DFT (PBEsol) run on Li₁₃Pd₂ in P1̄ finished: DOS near E_F (about ±0.4 eV) = 0.373 states/eV per atom
DFT (PBEsol) run on Mo₉TiZr₂ in Immm finished: DOS near E_F (about ±0.4 eV) = 0.681 states/eV per atom, Hill-averaged shear modulus G_H = 84.58 GPa, VRH Young's modulus = 225.0 GPa, Poisson's ratio (Hill) = 0.330, longitudinal wave velocity of the polycrystalline aggregate = 5.954 km s⁻¹, shear sound speed (polycrystalline) = 2.999 km s⁻¹